First-principles data

crystal; method; remark; minimum energy thermochemically required for the reaction at 0 K [eV]
electron-attachment-induced cleavage of vapor-phase ReF₅ into neutral ReF₄ and the atomic fluorine anion; r2SCAN-D4//ωB97X-D3(BJ); not checked against measurements; 0.97